Relaxed structures from a DFT study of interstitial N at the Si core of the basal 30° Shockley partial in SiC (P63mc)

They can include metastable forms and reference structures, such as a clean host or a free molecule. Learned potentials proposed many of the starting structures, and made any amorphous part.

The defect in the dipole's cell (C448NSi448, net moment 1 μB), relaxed in r2SCAN:
897
Lattice="19.1785 -20.1684 -0.681 18.2296 20.1684 0.7312 0 0 12.3107" pbc="T T T"
Si 11.869 0.263 0.048
Si 17.143 0.311 0.036
Si 20.816 -2.199 0.145
C 15.394 -0.331 0.091
C 17.266 -17.958 0.182
Si 20.832 -17.334 0.192
C 20.885 -15.444 0.247
Si 19.107 -4.729 0.238
C 19.052 -2.834 0.167
C 24.433 -2.799 0.21
Si 15.493 -2.22 0.197
Si 26.21 -2.135 0.239
C 15.55 -15.435 0.273
Si 19.111 -14.81 0.255
C 19.14 -12.914 0.288
C 24.501 -12.931 0.317
Si 15.584 -12.288 0.317
Si 20.924 -12.291 0.292
C 15.593 -10.403 0.322
C 20.932 -10.399 0.307
Si 17.369 -9.772 0.303
Si 22.714 -9.765 0.332
C 17.363 -7.879 0.289
C 22.706 -7.863 0.332
Si 15.584 -7.261 0.3
Si 20.919 -7.245 0.294
C 15.564 -5.375 0.275
C 20.898 -5.353 0.256
Si 13.783 -4.756 0.312
Si 24.475 -4.697 0.301
C 13.743 -2.863 0.278
Si 10.25 -2.319 0.337
C 13.805 -12.903 0.352
C 10.258 -10.386 0.417
C 26.288 -10.411 0.395
Si 12.038 -9.772 0.369
C 12.034 -7.89 0.353
Si 10.254 -7.284 0.413
Si 26.285 -7.218 0.412
C 10.25 -5.413 0.419
C 26.281 -5.306 0.39
Si 28.071 -9.775 0.459
C 28.067 -7.863 0.489
Si 8.479 -4.784 0.493
C 8.486 -2.906 0.534
C 31.674 -5.354 0.603
Si 29.895 -4.704 0.556
C 29.938 -2.805 0.615
Si 4.997 -2.222 0.649
Si 8.666 0.246 0.592
C 3.219 -2.845 0.664
Si 31.751 -2.194 0.692
C 5.072 -0.328 0.748
C 31.873 -0.298 0.827
Si 3.323 0.311 0.775
Si 35.418 0.32 0.828
Si 30.132 0.343 0.892
C 3.423 2.201 0.872
Si 7.049 2.785 0.939
Si 33.736 2.845 0.946
C 8.846 2.112 0.99
C 30.196 2.243 1.002
C 7.088 4.682 0.998
Si 5.302 5.335 0.965
Si 7.111 7.855 1.046
Si 28.476 2.976 1.106
C 28.489 4.833 1.137
Si 10.697 5.293 1.125
Si 32.016 5.375 1.052
C 10.69 7.207 1.128
Si 26.713 5.439 1.213
C 26.71 7.311 1.215
Si 12.472 7.849 1.209
Si 28.489 7.911 1.156
C 12.465 9.749 1.221
Si 24.926 10.403 1.22
C 24.928 12.283 1.218
C 24.986 2.273 1.27
C 12.496 4.681 1.26
C 23.176 4.764 1.309
Si 16.074 5.349 1.327
Si 21.398 5.38 1.335
C 16.051 7.245 1.284
C 21.381 7.271 1.304
Si 17.826 7.877 1.302
Si 23.151 7.904 1.275
C 17.817 9.766 1.291
C 23.148 9.782 1.259
Si 14.249 10.387 1.264
Si 19.595 10.401 1.289
C 14.254 12.288 1.284
C 19.603 12.294 1.297
Si 12.473 12.919 1.254
Si 17.827 12.915 1.307
Si 23.158 12.91 1.266
C 17.852 14.804 1.339
C 23.174 14.793 1.298
Si 16.081 15.437 1.34
Si 21.409 15.431 1.335
Si 25.047 0.368 1.362
C 14.339 2.188 1.424
C 19.699 2.218 1.424
Si 12.523 2.783 1.355
Si 17.913 2.838 1.426
Si 23.214 2.878 1.352
C 17.862 4.727 1.356
C 16.131 17.333 1.399
Si 17.921 17.963 1.415
C 23.323 -0.287 1.519
Si 19.805 0.323 1.541
C 18 19.858 1.49
C 18.06 -0.321 1.582
Si 14.452 0.297 1.604
C 19.928 -17.96 1.716
Si 18.163 -17.33 1.731
C 16.397 -2.846 1.737
C 21.733 -2.819 1.708
Si 18.154 -2.21 1.694
Si 23.503 -2.172 1.708
C 12.663 -0.353 1.696
C 18.213 -15.441 1.787
Si 16.444 -14.806 1.814
Si 21.791 -14.817 1.796
C 16.47 -12.913 1.847
C 21.818 -12.918 1.829
Si 18.251 -12.29 1.831
C 18.26 -10.402 1.84
Si 20.039 -9.768 1.843
C 14.696 -7.88 1.847
C 20.032 -7.871 1.834
Si 18.249 -7.252 1.822
C 18.228 -5.364 1.789
C 23.585 -5.332 1.841
Si 16.444 -4.739 1.797
Si 21.786 -4.715 1.79
Si 12.829 -2.235 1.809
Si 12.924 -12.272 1.902
Si 23.606 -12.297 1.854
C 12.929 -10.395 1.9
C 23.61 -10.4 1.876
Si 14.703 -9.77 1.864
Si 25.394 -9.764 1.924
C 25.388 -7.852 1.938
Si 12.914 -7.265 1.881
Si 23.599 -7.23 1.877
C 12.895 -5.379 1.867
Si 11.114 -4.758 1.942
Si 27.192 -4.651 1.935
C 27.206 -2.716 1.864
Si 9.365 -9.772 1.967
C 9.363 -7.897 1.957
Si 7.589 -7.275 2.018
Si 28.966 -7.229 2.044
C 7.598 -5.4 2.043
C 11.068 -2.832 1.951
C 28.976 -5.323 2.065
Si 5.838 -4.749 2.103
Si 7.664 -2.26 2.116
Si 32.581 -4.725 2.164
C 5.875 -2.856 2.162
C 32.632 -2.828 2.228
Si 2.346 -2.209 2.214
Si 29.048 -2.16 2.155
C 7.825 -0.368 2.195
Si 34.431 -2.202 2.265
C 2.417 -0.314 2.291
Si 0.664 0.318 2.312
Si 6.024 0.286 2.276
Si 27.622 0.565 2.291
C 29.262 -0.288 2.441
C 34.523 -0.307 2.356
Si 32.767 0.329 2.386
C 6.123 2.172 2.445
Si 4.342 2.818 2.429
C 32.844 2.22 2.48
Si 31.093 2.865 2.541
C 4.392 4.71 2.488
Si 9.78 2.724 2.621
C 9.79 4.642 2.627
C 31.124 4.754 2.595
Si 8 5.305 2.562
C 8.008 7.216 2.59
C 27.611 2.385 2.669
Si 29.372 5.429 2.667
C 29.377 7.304 2.686
Si 9.793 7.844 2.657
C 9.788 9.75 2.687
C 26.01 -0.221 2.825
Si 25.847 2.963 2.765
C 25.828 4.823 2.764
Si 13.394 5.326 2.801
Si 24.049 5.414 2.828
C 13.375 7.228 2.763
C 18.718 7.258 2.848
C 24.04 7.294 2.81
Si 15.153 7.864 2.811
Si 20.49 7.89 2.841
Si 25.817 7.909 2.764
C 15.144 9.757 2.808
C 20.484 9.775 2.825
C 25.815 9.782 2.75
Si 11.57 10.388 2.75
Si 16.925 10.394 2.828
Si 22.261 10.406 2.804
C 11.57 12.296 2.778
C 16.932 12.291 2.842
C 22.267 12.293 2.807
Si 15.153 12.913 2.832
Si 20.495 12.916 2.837
C 11.606 2.133 2.897
C 22.346 2.241 2.914
Si 20.568 2.854 2.946
C 15.19 4.712 2.868
C 20.522 4.742 2.887
Si 18.741 5.364 2.887
C 15.178 14.806 2.864
C 20.516 14.802 2.869
Si 18.748 15.436 2.887
C 18.793 17.33 2.944
Si 22.446 0.347 3.047
C 17.036 2.206 2.976
Si 15.238 2.823 2.951
C 15.405 -0.335 3.135
C 20.707 -0.308 3.104
Si 17.151 0.311 3.094
C 19.059 -2.831 3.249
Si 20.827 -2.197 3.229
C 17.267 -17.958 3.261
Si 20.833 -17.335 3.268
C 20.886 -15.444 3.324
Si 19.111 -14.811 3.332
C 15.565 -5.376 3.349
C 20.901 -5.349 3.336
Si 19.109 -4.727 3.317
C 13.745 -2.867 3.334
C 24.458 -2.776 3.283
Si 15.494 -2.223 3.262
Si 26.233 -2.068 3.326
Si 11.791 0.253 3.297
C 15.55 -15.435 3.351
C 13.805 -12.903 3.43
C 19.14 -12.915 3.365
C 24.499 -12.927 3.395
Si 15.584 -12.288 3.394
Si 20.924 -12.291 3.369
C 15.593 -10.403 3.397
C 20.932 -10.4 3.384
Si 12.037 -9.773 3.446
Si 17.369 -9.772 3.38
Si 22.714 -9.766 3.409
C 12.034 -7.892 3.431
C 17.363 -7.879 3.365
C 22.706 -7.865 3.408
Si 15.584 -7.261 3.377
Si 20.921 -7.243 3.373
Si 13.784 -4.758 3.385
Si 24.488 -4.683 3.377
C 10.256 -10.387 3.497
C 26.288 -10.409 3.47
Si 28.071 -9.774 3.536
Si 10.253 -7.286 3.482
Si 26.287 -7.214 3.486
C 10.248 -5.415 3.49
C 26.287 -5.3 3.463
C 28.068 -7.861 3.565
Si 8.477 -4.79 3.582
Si 29.895 -4.705 3.636
C 8.474 -2.917 3.645
Si 10.229 -2.317 3.597
C 31.673 -5.354 3.681
C 3.219 -2.844 3.736
C 29.936 -2.808 3.701
Si 4.998 -2.222 3.718
Si 31.749 -2.19 3.774
C 5.08 -0.328 3.791
Si 3.326 0.311 3.833
Si 8.593 0.261 3.841
C 31.874 -0.294 3.914
Si 35.421 0.32 3.91
C 3.425 2.2 3.947
Si 30.126 0.356 3.971
Si 7.034 2.8 4.023
Si 33.737 2.844 4.026
Si 5.298 5.34 4.044
C 8.811 2.136 4.086
C 30.208 2.247 4.082
C 7.08 4.692 4.077
Si 32.016 5.375 4.131
Si 7.111 7.856 4.123
C 10.217 -0.508 4.16
Si 28.484 2.956 4.18
C 28.489 4.822 4.215
Si 10.699 5.293 4.199
C 10.691 7.207 4.204
Si 28.487 7.909 4.237
Si 25.091 0.505 4.264
C 24.971 2.349 4.306
C 12.502 4.685 4.331
Si 26.71 5.42 4.299
C 26.707 7.299 4.298
Si 12.473 7.849 4.286
C 12.465 9.749 4.297
C 23.148 9.781 4.337
Si 14.249 10.387 4.341
Si 24.926 10.403 4.297
C 24.929 12.284 4.295
Si 12.473 12.919 4.331
Si 23.158 12.911 4.341
Si 12.536 2.794 4.427
Si 23.204 2.906 4.419
C 17.862 4.726 4.435
C 23.169 4.781 4.385
Si 16.074 5.347 4.406
Si 21.394 5.388 4.412
C 16.051 7.244 4.362
C 21.378 7.276 4.381
Si 17.826 7.877 4.381
Si 23.151 7.902 4.354
C 17.817 9.766 4.369
Si 19.595 10.401 4.367
C 14.254 12.288 4.362
C 19.603 12.294 4.375
Si 17.827 12.915 4.385
C 17.852 14.804 4.417
C 23.174 14.793 4.371
Si 16.08 15.437 4.418
Si 21.409 15.432 4.41
C 14.356 2.19 4.495
C 19.702 2.218 4.504
Si 17.913 2.836 4.505
C 16.131 17.332 4.477
Si 17.921 17.963 4.494
C 23.417 -0.263 4.603
Si 19.803 0.323 4.623
C 18.001 19.858 4.571
C 18.046 -0.319 4.661
Si 14.537 0.296 4.665
C 19.931 -17.962 4.794
Si 18.165 -17.331 4.81
C 16.388 -2.842 4.815
C 21.762 -2.807 4.789
Si 18.149 -2.208 4.772
Si 23.55 -2.162 4.791
C 12.848 -0.368 4.752
C 18.213 -15.441 4.865
Si 16.444 -14.807 4.892
Si 21.787 -14.813 4.874
C 16.469 -12.913 4.925
C 21.816 -12.916 4.907
Si 18.251 -12.291 4.909
Si 23.605 -12.297 4.932
C 18.259 -10.402 4.918
Si 14.708 -9.777 4.941
Si 20.039 -9.769 4.92
C 14.706 -7.893 4.925
C 20.031 -7.872 4.91
Si 18.248 -7.252 4.899
Si 23.601 -7.234 4.949
C 12.929 -5.419 4.944
C 18.225 -5.363 4.865
C 23.59 -5.339 4.91
Si 16.439 -4.737 4.875
Si 21.796 -4.71 4.866
Si 12.875 -2.262 4.882
Si 12.924 -12.274 4.98
C 12.929 -10.396 4.978
C 23.61 -10.4 4.954
Si 9.365 -9.769 5.045
Si 25.394 -9.766 5
C 9.365 -7.889 5.036
C 25.39 -7.855 5.012
Si 12.931 -7.286 4.959
Si 11.155 -4.838 5.017
Si 27.196 -4.664 5.013
C 11.168 -3.009 5.02
C 27.202 -2.73 4.971
Si 7.588 -7.277 5.097
Si 28.967 -7.235 5.122
C 7.59 -5.404 5.123
C 28.978 -5.332 5.143
Si 5.828 -4.755 5.181
Si 32.582 -4.727 5.241
C 5.843 -2.87 5.242
Si 7.601 -2.252 5.198
Si 29.031 -2.156 5.235
C 32.634 -2.83 5.306
Si 2.353 -2.209 5.292
Si 34.431 -2.203 5.343
C 7.613 -0.359 5.295
N 26.273 -0.049 5.312
C 2.436 -0.314 5.368
C 34.526 -0.308 5.436
Si 0.673 0.316 5.39
Si 5.927 0.302 5.368
C 29.238 -0.272 5.486
Si 32.772 0.328 5.463
C 6.099 2.187 5.525
Si 4.331 2.83 5.509
C 32.847 2.218 5.56
Si 31.097 2.864 5.621
C 4.386 4.718 5.566
Si 8.002 5.306 5.638
C 27.611 2.423 5.734
Si 9.798 2.737 5.688
C 9.796 4.649 5.704
C 31.125 4.752 5.675
Si 29.371 5.423 5.745
C 8.008 7.217 5.667
Si 9.793 7.843 5.734
C 13.374 7.225 5.841
C 29.377 7.299 5.765
Si 25.817 7.907 5.843
C 9.788 9.748 5.763
C 25.816 9.782 5.828
Si 11.57 10.386 5.828
C 10.243 -0.516 5.899
Si 27.707 0.612 5.938
Si 25.831 2.91 5.858
C 15.188 4.711 5.948
C 25.816 4.789 5.859
Si 13.392 5.323 5.881
Si 24.048 5.405 5.911
C 18.719 7.257 5.926
C 24.041 7.288 5.89
Si 15.153 7.863 5.889
Si 20.491 7.889 5.92
C 15.144 9.756 5.885
C 20.485 9.774 5.904
Si 16.925 10.393 5.906
Si 22.261 10.406 5.882
C 11.572 12.293 5.856
C 16.932 12.29 5.919
C 22.268 12.294 5.885
Si 15.153 12.913 5.91
Si 20.495 12.917 5.914
C 15.179 14.805 5.942
C 20.518 14.803 5.946
C 11.637 2.152 5.957
C 22.362 2.243 5.991
Si 15.234 2.822 6.031
Si 20.577 2.852 6.024
C 20.525 4.741 5.965
Si 18.743 5.363 5.965
Si 18.749 15.436 5.965
C 18.797 17.331 6.022
Si 22.482 0.352 6.121
C 17.034 2.206 6.057
C 15.396 -0.331 6.245
C 20.727 -0.305 6.171
Si 11.868 0.263 6.203
Si 17.146 0.311 6.189
C 17.267 -17.959 6.34
Si 20.832 -17.334 6.347
C 19.062 -2.831 6.321
Si 20.831 -2.195 6.301
C 15.55 -15.436 6.43
C 20.885 -15.444 6.402
Si 19.111 -14.81 6.41
C 19.14 -12.915 6.443
Si 20.924 -12.292 6.447
C 17.363 -7.879 6.443
Si 20.921 -7.244 6.447
C 15.564 -5.375 6.429
C 20.902 -5.352 6.408
Si 19.111 -4.727 6.392
C 13.744 -2.863 6.432
C 24.459 -2.815 6.379
Si 15.494 -2.219 6.351
C 13.805 -12.904 6.509
C 24.5 -12.931 6.472
Si 15.584 -12.289 6.473
C 15.593 -10.404 6.477
C 20.932 -10.4 6.462
C 26.288 -10.411 6.548
Si 12.037 -9.774 6.525
Si 17.369 -9.772 6.458
Si 22.714 -9.766 6.486
C 12.033 -7.892 6.509
C 22.708 -7.864 6.484
Si 15.584 -7.261 6.455
C 26.289 -5.318 6.548
Si 13.784 -4.756 6.467
Si 24.477 -4.713 6.456
Si 10.25 -2.319 6.492
C 10.256 -10.39 6.574
Si 28.072 -9.779 6.613
C 28.071 -7.869 6.643
Si 10.253 -7.285 6.569
Si 26.288 -7.227 6.565
C 10.25 -5.413 6.575
Si 8.479 -4.784 6.649
Si 26.299 -2.302 6.556
Si 29.895 -4.715 6.712
C 8.486 -2.907 6.69
C 26.167 -0.482 6.664
Si 8.665 0.246 6.747
C 31.675 -5.358 6.759
C 3.219 -2.845 6.82
C 29.939 -2.815 6.773
Si 4.997 -2.222 6.804
Si 31.752 -2.197 6.851
C 5.072 -0.328 6.903
Si 3.323 0.311 6.931
C 31.88 -0.301 6.989
Si 35.419 0.319 6.988
C 3.423 2.201 7.027
Si 30.14 0.344 7.056
C 8.846 2.112 7.145
Si 7.048 2.785 7.094
Si 33.737 2.843 7.106
Si 5.301 5.335 7.12
C 30.207 2.242 7.163
C 7.088 4.682 7.153
Si 32.016 5.374 7.211
Si 7.111 7.854 7.2
Si 28.485 2.966 7.273
C 28.49 4.825 7.301
Si 10.697 5.293 7.279
C 10.69 7.206 7.283
Si 28.487 7.905 7.315
C 24.988 2.227 7.447
C 12.496 4.681 7.415
Si 26.708 5.416 7.375
C 16.051 7.245 7.439
C 26.707 7.296 7.373
Si 12.472 7.847 7.363
Si 23.152 7.899 7.432
C 12.466 9.746 7.374
C 17.817 9.765 7.446
C 23.148 9.779 7.415
Si 14.249 10.386 7.419
Si 19.595 10.401 7.445
Si 24.926 10.401 7.375
C 14.255 12.286 7.439
C 24.928 12.282 7.374
Si 12.475 12.915 7.409
Si 23.158 12.91 7.421
Si 12.523 2.783 7.51
Si 23.217 2.867 7.515
C 17.863 4.726 7.512
C 23.179 4.755 7.467
Si 16.075 5.349 7.483
Si 21.401 5.375 7.492
C 21.382 7.267 7.459
Si 17.826 7.877 7.458
C 19.603 12.294 7.453
Si 17.827 12.915 7.463
C 17.852 14.804 7.494
C 23.174 14.792 7.454
Si 16.08 15.436 7.495
Si 21.409 15.431 7.491
C 14.339 2.188 7.578
C 19.705 2.218 7.579
Si 17.916 2.837 7.581
C 16.131 17.332 7.555
Si 17.92 17.963 7.571
C 18 19.858 7.648
C 18.062 -0.321 7.732
C 23.316 -0.31 7.717
Si 19.81 0.322 7.692
Si 18.154 -2.21 7.846
Si 14.452 0.297 7.757
Si 25.022 0.342 7.782
C 19.929 -17.961 7.872
Si 18.164 -17.33 7.888
C 18.213 -15.441 7.943
C 18.229 -5.364 7.941
Si 21.784 -4.722 7.945
C 16.397 -2.846 7.89
C 21.733 -2.828 7.867
Si 23.507 -2.197 7.871
C 12.663 -0.353 7.851
Si 16.445 -14.806 7.97
Si 21.791 -14.817 7.951
C 16.47 -12.914 8.003
C 21.817 -12.919 7.984
Si 18.251 -12.291 7.987
Si 23.605 -12.298 8.009
C 18.26 -10.402 7.995
C 23.609 -10.402 8.031
Si 14.703 -9.771 8.019
Si 20.039 -9.769 7.997
C 14.695 -7.881 8.002
C 20.032 -7.872 7.987
Si 12.914 -7.266 8.036
Si 18.25 -7.253 7.976
Si 23.6 -7.239 8.031
C 12.895 -5.379 8.022
C 23.584 -5.344 7.996
Si 16.444 -4.739 7.951
Si 12.829 -2.235 7.963
Si 12.924 -12.275 8.058
C 12.928 -10.397 8.055
Si 9.364 -9.773 8.122
Si 25.393 -9.77 8.079
C 9.362 -7.897 8.113
C 25.389 -7.861 8.092
Si 11.114 -4.758 8.097
Si 27.207 -4.73 8.126
C 11.068 -2.832 8.106
C 27.243 -2.85 8.104
Si 7.589 -7.275 8.173
Si 28.976 -7.25 8.201
C 7.598 -5.4 8.198
C 28.993 -5.356 8.225
Si 5.838 -4.749 8.258
Si 32.582 -4.729 8.32
C 5.875 -2.856 8.317
Si 7.665 -2.26 8.271
Si 29.052 -2.201 8.321
C 32.632 -2.831 8.386
Si 2.346 -2.209 8.37
Si 34.43 -2.204 8.422
C 7.825 -0.368 8.35
C 2.417 -0.314 8.447
Si 6.024 0.286 8.432
Si 27.579 0.509 8.436
C 34.519 -0.309 8.517
Si 0.664 0.318 8.469
Si 32.76 0.326 8.548
C 29.221 -0.318 8.565
C 6.123 2.172 8.6
C 32.844 2.216 8.64
Si 4.342 2.818 8.584
C 4.393 4.71 8.643
Si 31.093 2.861 8.703
Si 8 5.305 8.717
C 8.007 7.216 8.744
C 27.599 2.336 8.809
Si 9.78 2.724 8.776
C 9.79 4.642 8.782
C 31.124 4.75 8.754
Si 29.369 5.419 8.829
C 29.376 7.297 8.845
Si 9.793 7.842 8.812
C 9.789 9.746 8.842
C 25.823 4.789 8.933
C 13.375 7.227 8.918
Si 25.817 7.905 8.919
C 25.814 9.779 8.905
Si 11.573 10.381 8.906
C 11.578 12.284 8.934
Si 25.843 2.917 8.954
C 15.19 4.712 9.023
C 20.524 4.738 9.044
Si 13.394 5.326 8.956
Si 18.742 5.362 9.043
Si 24.051 5.399 8.988
C 18.719 7.256 9.003
C 24.042 7.284 8.967
Si 15.153 7.863 8.967
Si 20.492 7.886 8.997
C 15.144 9.756 8.963
C 20.485 9.772 8.981
Si 16.925 10.393 8.983
Si 22.261 10.405 8.959
C 16.932 12.29 8.997
C 22.267 12.292 8.962
Si 15.153 12.912 8.988
Si 20.495 12.916 8.992
C 15.179 14.804 9.02
C 20.516 14.802 9.024
Si 18.748 15.435 9.042
C 11.606 2.133 9.052
C 17.036 2.205 9.129
C 22.348 2.229 9.077
Si 15.237 2.822 9.105
Si 20.571 2.85 9.104
C 18.794 17.329 9.1
Si 17.149 0.31 9.245
Si 22.422 0.333 9.224
C 15.403 -0.335 9.288
C 20.684 -0.313 9.261
C 26.071 -0.263 9.262
C 17.267 -17.958 9.417
Si 20.834 -17.335 9.423
C 19.05 -2.836 9.402
C 24.453 -2.801 9.449
Si 15.493 -2.223 9.416
Si 20.814 -2.202 9.382
C 15.551 -15.435 9.507
C 20.886 -15.444 9.479
Si 19.112 -14.81 9.487
C 19.14 -12.915 9.521
Si 15.585 -12.288 9.549
Si 20.924 -12.292 9.525
C 20.931 -10.4 9.539
Si 17.37 -9.772 9.535
C 17.364 -7.879 9.519
Si 15.584 -7.261 9.532
Si 20.919 -7.247 9.527
C 15.565 -5.376 9.504
C 20.897 -5.356 9.49
Si 13.784 -4.758 9.539
Si 19.106 -4.73 9.471
Si 24.482 -4.706 9.536
C 13.744 -2.868 9.489
Si 26.247 -2.148 9.51
Si 11.792 0.253 9.452
C 13.806 -12.904 9.586
C 24.498 -12.928 9.55
C 15.593 -10.404 9.552
C 26.287 -10.412 9.627
Si 12.037 -9.773 9.601
Si 22.714 -9.768 9.565
C 12.034 -7.892 9.586
C 22.706 -7.867 9.565
Si 10.253 -7.286 9.637
Si 26.283 -7.238 9.65
C 10.249 -5.415 9.645
C 26.279 -5.341 9.635
C 10.256 -10.387 9.652
Si 28.072 -9.781 9.693
C 28.069 -7.872 9.722
Si 8.477 -4.79 9.737
C 31.677 -5.36 9.838
Si 29.899 -4.718 9.797
C 8.474 -2.917 9.8
Si 10.229 -2.317 9.753
C 3.219 -2.844 9.891
C 29.943 -2.819 9.865
Si 4.998 -2.222 9.873
Si 31.747 -2.195 9.932
C 5.081 -0.328 9.946
Si 3.327 0.311 9.988
Si 8.593 0.261 9.996
C 31.838 -0.297 10.068
Si 30.072 0.345 10.128
Si 35.42 0.319 10.065
C 3.426 2.2 10.102
C 8.811 2.136 10.242
C 30.193 2.234 10.236
Si 7.035 2.8 10.179
Si 33.737 2.844 10.182
C 7.081 4.692 10.232
Si 5.298 5.339 10.199
C 10.218 -0.508 10.316
Si 28.461 2.915 10.342
Si 32.017 5.374 10.287
Si 7.11 7.854 10.279
C 28.481 4.795 10.37
Si 10.699 5.293 10.354
C 10.69 7.206 10.36
C 26.709 7.297 10.449
Si 12.473 7.847 10.442
Si 28.487 7.909 10.391
C 24.929 12.284 10.45
C 24.988 2.263 10.523
C 12.502 4.685 10.486
C 23.177 4.758 10.544
Si 26.71 5.417 10.451
C 16.05 7.244 10.517
C 21.382 7.268 10.537
Si 17.826 7.876 10.536
Si 23.152 7.9 10.508
C 12.466 9.746 10.454
C 17.817 9.765 10.524
C 23.148 9.779 10.492
Si 14.249 10.385 10.497
Si 19.595 10.4 10.522
Si 24.926 10.403 10.451
C 14.256 12.286 10.518
C 19.603 12.293 10.53
Si 12.475 12.914 10.487
Si 17.827 12.914 10.541
Si 23.158 12.911 10.496
C 23.174 14.793 10.526
Si 12.536 2.793 10.582
Si 23.216 2.869 10.591
C 17.861 4.725 10.59
Si 16.073 5.347 10.561
Si 21.4 5.377 10.569
C 17.853 14.804 10.573
Si 16.081 15.436 10.573
Si 21.409 15.432 10.566
C 16.132 17.331 10.633
Si 17.921 17.963 10.649
Si 25.11 0.37 10.691
C 14.356 2.189 10.65
C 19.696 2.216 10.659
Si 17.91 2.836 10.659
C 18 19.858 10.727
C 18.033 -0.321 10.815
C 23.354 -0.288 10.757
Si 14.537 0.296 10.82
Si 19.783 0.32 10.776
C 19.932 -17.961 10.949
C 21.734 -2.821 10.94
Si 18.142 -2.21 10.926
Si 23.505 -2.175 10.94
C 12.848 -0.368 10.907
Si 18.166 -17.331 10.965
C 18.214 -15.441 11.02
Si 16.445 -14.806 11.047
Si 21.787 -14.814 11.03
C 18.223 -5.365 11.021
Si 16.437 -4.738 11.03
Si 21.785 -4.719 11.022
C 16.383 -2.844 10.97
Si 12.875 -2.262 11.038
C 16.47 -12.912 11.081
C 21.815 -12.916 11.062
Si 12.924 -12.274 11.134
Si 18.251 -12.29 11.064
Si 23.604 -12.298 11.088
C 12.929 -10.396 11.132
C 18.259 -10.402 11.073
C 23.608 -10.402 11.111
Si 14.708 -9.777 11.096
Si 20.038 -9.769 11.076
C 14.707 -7.893 11.08
C 20.03 -7.873 11.067
Si 12.931 -7.285 11.114
Si 18.247 -7.253 11.055
Si 23.598 -7.237 11.109
C 12.929 -5.418 11.099
C 23.583 -5.34 11.072
C 27.2 -2.752 11.106
Si 9.366 -9.767 11.199
Si 25.392 -9.77 11.16
C 9.365 -7.888 11.191
C 25.386 -7.863 11.176
Si 11.155 -4.838 11.172
Si 27.19 -4.677 11.172
C 11.168 -3.009 11.175
Si 7.588 -7.276 11.252
Si 28.967 -7.237 11.278
C 7.59 -5.404 11.278
C 28.976 -5.334 11.301
Si 5.828 -4.755 11.336
Si 32.584 -4.728 11.397
C 5.843 -2.87 11.397
Si 7.602 -2.252 11.353
Si 2.353 -2.209 11.447
Si 29.023 -2.16 11.39
C 32.637 -2.831 11.461
Si 34.432 -2.203 11.497
C 7.614 -0.359 11.451
C 2.436 -0.314 11.523
Si 0.673 0.316 11.545
Si 5.927 0.302 11.523
C 29.157 -0.269 11.649
C 34.518 -0.307 11.587
Si 32.76 0.329 11.611
C 6.099 2.186 11.68
C 32.841 2.219 11.713
Si 4.331 2.829 11.664
C 4.386 4.718 11.721
Si 9.799 2.737 11.843
Si 31.088 2.86 11.772
C 31.123 4.75 11.827
Si 8.002 5.306 11.794
C 8.008 7.216 11.823
C 27.583 2.378 11.896
C 9.796 4.649 11.86
Si 29.369 5.419 11.892
C 29.376 7.297 11.915
Si 9.793 7.842 11.891
C 9.788 9.747 11.921
Si 25.831 2.943 12.021
C 25.82 4.81 12.01
Si 13.392 5.323 12.037
C 13.373 7.225 11.997
C 24.04 7.291 12.044
Si 15.152 7.863 12.045
Si 25.817 7.911 11.994
C 15.144 9.756 12.041
C 25.815 9.784 11.981
Si 11.57 10.385 11.984
Si 22.261 10.406 12.036
C 11.572 12.292 12.012
C 22.268 12.294 12.04
C 10.244 -0.516 12.055
C 11.637 2.152 12.112
C 15.187 4.711 12.104
C 20.523 4.74 12.12
Si 18.742 5.363 12.119
Si 24.048 5.408 12.064
C 18.719 7.257 12.081
Si 20.491 7.888 12.074
C 20.485 9.773 12.059
Si 16.925 10.393 12.061
C 16.932 12.29 12.075
Si 15.154 12.912 12.066
Si 20.495 12.917 12.069
C 15.18 14.804 12.097
C 20.518 14.803 12.101
Si 18.75 15.436 12.12
C 25.947 -0.288 12.194
C 17.032 2.206 12.213
C 22.347 2.234 12.151
Si 15.233 2.821 12.187
Si 20.57 2.851 12.18
C 18.797 17.33 12.177
C 20.694 -0.311 12.325
Si 22.436 0.339 12.271
Si 27.587 0.559 12.257
